First-principles data

Crystal  System  Method  d(Au–O) [Å]
gaseous Au(OH)⁻  doublet, anion of: hydroxogold  ωB97X-D3(BJ)  2.113